DFT results

formula	space group	method	magnetization M [μ_B/atom]
Ru$_{3}$As$_{4}$Te$_{2}$	P2$_{1}$/c	r²SCAN+rVV10	0.0